r2SCAN+rVV10 gives monoclinic Tl$_{2}$KRbBr$_{4}$ (#10) a c-axis electron effective mass of 0.38 m0, an electron effective mass along the b axis of 0.39 m0 and an effective electron mass along a* of 0.70 m0.